Compound	System	Method	Remark	Energy of molecular adsorption, with negative values meaning bound [eV]
bare W(110)	methoxo(methyl)bis(methylcyclopentadienyl)hafnium adsorbed on a full inhibitor layer of butanethiol (bound by BuSH → C4H9* + S* + ½ H2; 2.7 per nm²), 1.48 nm² cell	rev-vdW-DF2//r2SCAN+rVV10	not checked against measurements	-0.81
OH-terminated amorphous SiO2 (4.1 OH nm⁻²)	MoO2Cl2 adsorbed on a full inhibitor layer of butyltrihydroxysilane (bound by Si(nBu)(OH)3 + H* → SiC4H11O2* + H2O; 2.8 per nm²), A = 1.45 nm² per cell	r2SCAN+rVV10	not checked against measurements; one patch of a glass that a learned potential made; the slab has a lower form	-1.06